Simulation summary

| Compound | Theory | Remark | Substitutional Mg energy relative to the most stable Mg site there [eV] | Energy of the Mg–vacancy pair on the Rh lattice sites above the Mg ground-state configuration there [eV] |
|---|---|---|---|---|
| Mg diffusion in the fcc Rh matrix, away from grain boundaries | RPBE | the same calculation in r2SCAN missed its lab check | 0.00 | 1.64 |